First-principles data

ωB97M-V/SMD//B3LYP-D4 with no outer waters gives [Sc(HO₂)₃(H₂O)₃] in water (distorted dodecahedral, singlet, ligand bound by 3 O and 2 OH, protonated at O and coordinated O ×2; ligand, in any protonation state: peroxide) an intrinsic atomic orbital (IAO) charge of the Sc atom of 1.33 e, an IAO fragment charge averaged over the HO₂ ligands of -0.58 e, an average intrinsic atomic orbital (IAO) charge per coordinated water molecule of 0.13 e and a most positive H atomic charge (IAO) of 0.431 e.